Calculated properties

compound & space group & case & functional & remark & result & experiment \\
\hline
GaBN$_{2}$ & #156 & (0001)-plane biaxial strain: -0.8% & MACE-MPA-0 (machine-learned potential) & - & energy relative to the unstrained cell 1.647 meV/atom; mean in-plane stress, positive in tension -3.884 GPa & - \\
SiO$_{2}$ & #9 & - & DFT (PBE) & - & calculated band gap 5.54 eV & SiO2 (phase not stated): band gap 8.95 eV \\
GeSSe & #156 & at the lattice parameters of SnSSe & PBE+D3(BJ) & without LO-TO splitting & highest zone-center phonon 308 cm-1 & - \\
GaAlAs2 & P3m1 & -2.4% biaxial strain in the (0001) plane & PET-OMat-S (machine-learned potential) & - & energy relative to the unstrained cell 13.43 meV/atom; mean in-plane stress, positive in tension -3.940 GPa & - \\
Ca$_{5}$Fe$_{2}$Ge$_{2}$ & #55 & - & DFT (PBE) & - & volume 24.7 Å³/atom & - \\
ordered SrZr$_{0.5}$Ti$_{0.5}$O$_{3}$ & #225 & - & DFT (PBEsol) & - & volume 12.9 Å³/atom & - \\
ordered WS$_{1.5}$Se$_{0.5}$ & #164 & (0001)-plane biaxial strain: -1.2% & SevenNet-0+D3(BJ) (machine-learned potential) & - & energy relative to the unstrained cell 4.496 meV/atom; mean in-plane stress, positive in tension -3.375 GPa & - \\
FeCoB & #46 & (001)-plane biaxial strain: +0.75% & DFT-LDA & - & lattice constant a 4.139 Å; lattice constant b 4.958 Å; lattice constant c 4.885 Å; density 8.321 g/cm³; mean distance to the nearest neighbour 2.089 Å; shortest distance from Co to its first shell of neighbours 2.089 Å & - \\
WMo$_{6}$ & #69 & (010)-plane biaxial strain: -2% & DFT (PBEsol) & - & density of states within about 0.2 eV of the Fermi level 0.567 states/eV per atom; energy relative to the unstrained cell 19.79 meV/atom; mean in-plane stress, positive in tension -10.60 GPa & - \\
RhCu & #51 & +2.4% [010] uniaxial strain & revTPSS & - & density of states within about 0.2 eV of the Fermi level 1.130 states/eV per atom; mean Fermi velocity 2.813 10⁵ m/s; spin polarisation near the Fermi level -25.95 %; largest spin moment on one atom 0.780 μB & - \\
CoPtB$_{2}$ & #38 & - & SevenNet-l3i5 (machine-learned potential) & - & formation energy -0.04 eV/atom & - \\
Mo$_{2}$Ti$_{2}$CN & #6 & - & MACE-MPA-0 (machine-learned potential) & - & lowest optical phonon at the zone centre (negative if imaginary) 96.89 cm⁻¹ & - \\
CuSnO$_{2}$ & #99 & - & DFT-LDA & - & mean Fermi velocity 3.444 10⁵ m/s & - \\
GaAlO$_{3}$ & #161 & (10$\bar{1}$0)-plane biaxial strain: +0.75% & DFT (PBEsol) & - & energy relative to the unstrained cell 1.213 meV/atom; mean in-plane stress, positive in tension 3.153 GPa & - \\
ordered Cs$_{0.5}$Na$_{0.5}$F & #166 & (0001)-plane biaxial strain: +1% & DFT (PBE) & - & electron effective mass 0.45 m_e & - \\
Ti$_{2}$Sn$_{3}$O$_{10}$ & #136 & - & rigid-ion Morse (force field) & - & shear modulus (Hill average) 122.7 GPa; Young's modulus (Hill average) 310.1 GPa; energy relative to the Cmm2 order -2.071 meV/atom; Poisson's ratio (Hill average) 0.264; longitudinal speed of sound in a polycrystal 8.005 km/s; transverse speed of sound in a polycrystal 4.533 km/s & - \\
Sr$_{2}$TiNbO$_{6}$ & #123 & (001)-plane biaxial strain: +0.5% & DFT (PBEsol) & - & strain normal to the (001) plane -0.265 % & - \\
Co$_{3}$NiSi$_{8}$ & #12 & +1% [010] uniaxial strain & r2SCAN meta-GGA & - & density of states within about 0.4 eV of the Fermi level 0.264 states/eV per atom; energy relative to the unstrained cell 0.924 meV/atom; uniaxial stress, positive in tension 2.316 GPa & - \\
ordered PbSn$_{2}$S$_{1.5}$Se$_{1.5}$ & #10 & (001)-plane biaxial strain: +1.6% & DFT (PBE) & - & volume 28.0 Å³/atom & - \\
MgPbO$_{2}$ & #99 & - & DFT (PBEsol) & - & calculated smallest direct gap 1.913 eV & - \\
HfS2 & - & sheet & r2SCAN meta-GGA & - & calculated smallest direct gap 2.419 eV & - \\
TlAgNiF$_{4}$ & #107 & - & PET-OMat-S (machine-learned potential) & without LO-TO splitting & highest zone-center phonon 418 cm-1 & - \\
ordered GaSe$_{0.5}$S$_{0.5}$ & - & two-dimensional crystal & DFT (PBEsol) & without LO-TO splitting & highest zone-center phonon 338 cm-1 & - \\
Nb$_{2}$CN & #156 & under biaxial strain of +3% in the (0001) plane, other dimensions fixed & DFT (PBEsol) & doubtful & mean Fermi velocity 3.375 10⁵ m/s; energy relative to the unstrained cell 28.18 meV/atom & - \\
LaScIn$_{6}$ & #123 & (001)-plane biaxial strain: +1.2% & DFT (PBEsol) & - & mean in-plane stress, positive in tension 1.357 GPa & - \\
W$_{2}$MoO$_{9}$ & #65 & - & DFT (PBE) & - & calculated band gap 0.28 eV & - \\
LiBiSCl$_{2}$ & #63 & - & PBE+D3(BJ) & - & formation energy -1.23 eV/atom & - \\
ordered Hf$_{0.5}$Ti$_{0.5}$Si$_{0.5}$Ge$_{0.5}$ & #25 & at 2 gigapascals & DFT (PBE) & - & longest distance from Hf to its first shell of neighbours 3.154 Å; change in volume -1.804 % & - \\
Ca$_{3}$NAs & #221 & - & DFT-LDA & without LO-TO splitting & highest zone-center phonon 389 cm-1 & - \\
MoSiC$_{2}$ & #115 & - & SCAN & - & density of states within about 0.2 eV of the Fermi level 0.683 states/eV per atom; mean Fermi velocity 3.754 10⁵ m/s & - \\
ordered Ge$_{0.5}$Si$_{0.5}$O$_{2}$ & #65 & applied [001]–[100] shear of +2.25% & r2SCAN meta-GGA & - & energy relative to the unstrained cell 3.120 meV/atom; shear stress 5.211 GPa & - \\
FeNi$_{2}$ZnAl$_{2}$ & #6 & -1% [001] uniaxial strain & DFT (PBE) & - & magnetic moment 0.05 μB/atom & - \\